Computed values

SCAN run on LaSnAlTiO6 [F-43m], -1% uniaxial strain along [111] finished: volume = 11.4 Å³/atom
GFN1-xTB (tight binding) run on Si3GeSn2 [I-4m2] finished: lowest optical phonon at the zone centre (negative if imaginary) = 28.46 cm⁻¹